{"compound": "La3Ni6Ga2", "space_group": "Im-3m, No. 229", "method": "r2SCAN meta-GGA", "dNN(Ni–Ga) [Å]": 2.53, "dNN(La–Ni) [Å]": 2.83}